Simulation summary

Within DFT (LDA), a SrTiO$_3$-based perovskite alloy with 2 Ba on the Sr sublattice and 2 Zr on the Ti sublattice per 8 formula units (one SQS realization, stress-free, space group Cc, pseudocubic lattice axes a ≤ b ≤ c, monodomain at 0 K, mechanically clamped) (remark: the same calculation in r2SCAN+rVV10 missed its lab check; seems to include a switch that may be irreversible; the cell is polar, so this may be a frozen ferroelectric's response; omits the quantum motion that keeps real SrTiO3 non-polar) is found to have an ε$_r$ along b between E = −1 and +1 MV/cm of 152, a polarisation response to a 1 MV/cm field along b, in the less polarisable sense of 6.28 μC/cm2, a stored energy density U under an electric field of 1 MV/cm in the less polarizable sense along b of 2.90 J/cm³, an induced polarization along b at 1 MV/cm for the field polarity with the larger response of 20.38 μC/cm2 and a stored energy density at 1 MV/cm along the b axis for the softer field polarity of 8.22 J/cm³.
Within DFT (LDA), Y-substituted rutile TiO$_2$ with interstitial lithium (16-f.u. supercell, 1 Y_Ti, 1 Li_i) (lowest-energy arrangement identified, unstressed, P1, a ≤ b in the ideal rutile setting, single-domain constant-strain response at 0 K) (remark: the same calculation in r2SCAN+rVV10 missed its lab check; the rutile cell can't hold a distortion that may lower it; undoped rutile TiO2 comes out much too soft) is found to have a large-signal permittivity along c over ±1 MV/cm of 187, a polarization change ΔP from 0 to 1 MV/cm along the stiffer of the ±c directions of 16.08 μC/cm2, an electrostatic energy density stored under a c-axis field of 1 MV/cm in the stiffer sense of 7.76 J/cm³, a change in c-axis polarization on applying 1 MV/cm along c with the softer polarity of 16.84 μC/cm2 and an electrostatic energy density stored under a field of 1 MV/cm applied in the softer sense of the c axis of 8.12 J/cm³.
Within r2SCAN+rVV10 with PBEsol's Born charges and ε∞, anatase-phase TiO$_2$ in which 1 Sc and 1 Sb replace Ti atoms in a cell of 16 formula units (lowest-energy configuration found, zero stress, SG Pm, ideal anatase axes a ≤ b, single-domain, 0 K, strain held fixed) (remark: this method missed its lab check) is found to have a relative permittivity ε$_r$ in the a direction from the D–E chord between ±1 MV/cm of 61.2, an a-axis polarisation induced by a field of 1 MV/cm of 5.33 μC/cm2 and an energy storage density (ESD) for a field of 1 MV/cm parallel to a of 2.54 J/cm³.
KNbO$_3$ perovskite ((111)-oriented film under -2% biaxial strain, space group R3m, pseudocubic axes with a ≤ b ≤ c, single domain, 0 K, constant strain) was studied in DFT (LDA) (remark: the same calculation in r2SCAN+rVV10 missed its lab check; seems to include a switch that may be irreversible; the cell is polar, so this may be a frozen ferroelectric's response), where its large-signal ε$_r$ (E ⊥ film plane, ±1 MV/cm) equals 380, its induced polarization along the film normal at E = 1 MV/cm (stiffer bias polarity) equals 5.34 μC/cm2 and its out-of-plane W$_{st}$ at 1 MV/cm (stiffer field polarity) equals 2.51 J/cm³.